Within GGA-PBE, Hf1 N2 Nb1 [P$\bar{6}$m2] is found to have an elastic modulus C$_{33}$ of 577.1 GPa, an elastic modulus C$_{44}$ of 132.8 GPa and a ν$_{VRH}$ of 0.260. $\mathrm{V_{N}}$ (q = 0) in δ′-NbN (36-atom cell, N-rich) was studied in GGA-PBEsol, where its formation energy equals 3.2 eV. P substituting for Si in Sn7Si [P-43m] (1 in 4) was studied in PBEsol+D3(BJ), where its density of electronic states g(E) within roughly 0.4 eV on either side of the Fermi level equals 0.137 states/eV per atom. Within GFN1-xTB (tight binding), Co1 Ir1 Ni2 Si4 [P2$_{1}$/m] (remark: doubtful: it relaxed to a cell whose proportions differ from the given one's by over 8%) is found to have an arithmetic mean of the Voigt and Reuss shear moduli of 50.97 GPa, a Hill-averaged Young's modulus of 134.9 GPa, a maximum zone-centre phonon frequency ω$_{max}$ of the modelled cell of 364.8 cm-1, a ν$_{VRH}$ of 0.323, a polycrystalline longitudinal sound velocity of 5.197 km s⁻¹ and a v$_{t}$ (polycrystal) of 2.656 km s⁻¹. Within MEAM (force field), Cu3Au-type Ni$_{3}$Pt is found to have a mixing energy relative to Ni and Pt in the Fm$\bar{3}$m structure of -112.9 meV per atom. Within LDA, the (110) surface plane of zinc-blende AlP [F$\bar{4}$3m] (9.7 Å film) is found to have an ionisation energy of 6.1 eV. The (11-20) surface of Ga3AlAs2Sb2 [P3m1] (10.5 Å film) was studied in SevenNet-0+D3(BJ) (machine-learned potential), where its surface formation energy equals 0.6 J/m2. $\mathrm{V_{O}}$ (q = 0) (5-fold site) in orthorhombic KNbO$_{3}$ (30-atom cell) was studied in GGA-PBEsol (remark: doubtful: the moment doesn't fit the electron count, so bands are partly filled on this k-mesh), where its calculated maximum bandgap in the neighbourhood of the Fermi energy equals 1.685 eV and its calculated highest occupied to lowest unoccupied eigenvalue gap equals 0.000 eV.